Calculated properties

Cd3BeS4 [I-42m], self-trapped electron
functional: DFT (r2SCAN)
remark: no self-trapped carrier was found
self-trapping energy EST: 0.00 eV